Calculated properties

| compound | space group | system | theory | work function φ [eV] |
|---|---|---|---|---|
| Y2Fe17C3(01-12) slab | R-3m | outermost layer 3 Fe, subsurface 2 Fe | r2SCAN | 3.81 |
| Heusler Pd2HfAl | Fm-3m | (111) surface, ending in half a plane of Al over Pd | r2SCAN | 4.67 |